At the HSE06 level, Cu_Zn in wurtzite zinc monoxide (remark: this method missed its lab check) shows a q_max (stable charge states) of 1 e and a lowest value of q among the stable charge states of 0.00 e.